With r2SCAN+rVV10, we obtain for chalcopyrite zinc germanium diphosphide (remark: the highest polar mode's) an ω_TO(Γ) of 398 cm-1.